DFT results

Within HSE06, on the structure from r2SCAN+rVV10, Cs1 Sb1 Zn1 (P-6m2) is found to have an ε$_{∞}$ (HSE06) of 8.31.